crystal; system; functional; remark; out-of-plane internal field E_int in the film (positive if parallel to the polarization) [MV/cm]
a shorted capacitor of tetragonal (P4mm) BaTiO3 (001) between Pt(001) electrodes; 17 cation planes thick, ending in BaO, fcc Pt strained to fit the film, abrupt single-domain model, with La in place of all the outermost cations at its top interface, polarized away from the top interface, reached by spontaneous reversal from the opposite polarity; TASK on r2SCAN+rVV10 geometries; not checked against measurements; 0.5
a shorted capacitor of tetragonal (P4mm) PbTiO3 (001) between NbO2-ended SrNbO3(001) electrodes; 17 cation planes thick, ending in PbO, cubic perovskite SrNbO3 strained to fit the film, started as one domain, polarity named as it started; TASK on r2SCAN+rVV10 geometries; "not checked against measurements; the film split into two opposed domains, so its polarization and field are only means; the relaxation didn't fully converge; sensitive to the k-mesh; sensitive to spin; carriers spilled into the film in r2SCAN+rVV10, so barriers and fields reflect a pinned band edge, not the interface; rough, as the potential in the film isn't linear"; -0.7